Calculated properties

In$_2$O$_2$ClBr in Pmm2, 2D slab, 2 layers by PBE+D3(BJ) => cleavage energy E$_{cl}$ 0.23 J/m^2